DFT results

## clean β-Si3N4(0001) surface, surface N atom (bonded to 2 Si, and to Si of the adsorbate; 0.3 Å below the adsorbate-free surface's top heavy atom) beside the adsorbed product of the step SiCl3* → SiCl2* + Cl* (earlier: Si2Cl6 dissociates at its bond to SiCl3; SiCl3 = trichlorosilyl), at a coverage of 0.67/nm²
r2SCAN+rVV10 results
remark: the surface is metastable, as it has a lower form; the product may have lower forms
distance from N to its nearest bonded Si neighbour: 1.70 Å
largest bonded N–Si distance: 1.76 Å
d(N–Si_ads): 1.84 Å